DFT results

formula  symmetry  theory  result
V2Mo2Al  C2/m  r2SCAN meta-GGA  electrons per atom (filled shells, V 3d) 3.9; band centre from the Fermi level (filled shells, V 3d) -1.45 eV; electrons per atom (filled shells, Mo 4d) 5.4; band centre from the Fermi level (filled shells, Mo 4d) -2.21 eV; electrons per atom (filled shells, Al 3p) 2.4; band centre from the Fermi level (filled shells, Al 3p) -2.84 eV
NbVAl2  I4/mmm  r2SCAN meta-GGA  permittivity at 633 nm (ε1) -4.0; permittivity at 633 nm (ε2) 17
RbAg2PSe3S  Cm, #8  r2SCAN + SOC  valence spin splitting 0.00 meV; valence spin splitting coefficient α 0.12 eV Å; conduction spin splitting 0.00 meV; conduction spin splitting coefficient α 0.11 eV Å
C34H22N4O8  P-1, #2  r2SCAN+rVV10  mean electron effective mass 17.00 electron masses
Y5AlTe4  I4/m, #87  r2SCAN+rVV10  absorption of a small sphere in water (400 to 700 nm) 19 μm²/μm³; absorption of a small sphere in water (700 to 1350 nm) 11 μm²/μm³
MgBeS2  I-42d, #122  r2SCAN + SOC  valence split off energy 0.087 eV; valence spin splitting 0.00 meV; conduction spin splitting 0.00 meV
CaBiMnO5  P21/c, #14  r2SCAN+U  quadrupole coupling size (Bi) 657 MHz; highest NQR line (Bi) 108 MHz; field gradient Vzz (Mn) -1.55 ×10²¹ V/m²; field gradient's asymmetry (Mn) 0.86; quadrupole coupling size (Mn) 12.4 MHz; highest NQR line (Mn) 3.35 MHz
Ti8Sn2C3N3  P-3m1, #164  r2SCAN meta-GGA  interband ε2 (0.5 eV) 64; interband ε2 (0.75 eV) 47; interband ε2 (1 eV) 41; interband ε2 (1.25 eV) 32; interband ε2 (1.5 eV) 30; interband ε2 (2 eV) 25
C12H11NO2S  P-1, #2  r2SCAN+rVV10  hole mass (at 22° from [101]) 2.4 m_e; hole mass (at 12° from b) 12 m_e; hole mass (at 13° from [10−1]) 26 m_e
Bi3In5S12  Ia-3d, #230  r2SCAN+rVV10  quadrupole coupling size (S) 7.95 MHz; highest NQR line (S) 4.06 MHz
NbAgIn2  P4/mmm  r2SCAN meta-GGA  mean Bader charge (Nb) 0.70 e; mean Bader charge (Ag) -0.55 e; mean Bader charge (In) -0.07 e
K5BrCl4  R-3m, #166  r2SCAN+rVV10  electron density of states mass 0.43 m_e; effective density of conduction states at 300 K 7.1e+18 per cm³; distance to the next conduction band 0.44 eV; hole mass 4.3 m_e; hole density of states mass 5.5 m_e; effective density of valence states at 300 K 3.3e+20 per cm³
NdAuO3  Pbcm, #57  r2SCAN meta-GGA  electron mass (along c) 1.1 m_e; electron mass (along a) 8.1 m_e; electron mass (along b) 9.0 m_e
Ba3Mg4Zn4  Immm, #71  r2SCAN meta-GGA  calculated band gap 0.00 eV
C5H4CoNO3P  P21/c, #14  r2SCAN+rVV10  nearest neighbours (H–C) 1.08 Å; nearest neighbours (N–C) 1.34 Å; nearest neighbours (C–C) 1.39 Å; nearest neighbours (P–O) 1.52 Å; nearest neighbours (Co–O) 1.92 Å
LiGe2VO6  P21/c  r2SCAN+U  mean spins with what they induce (V) 2 μB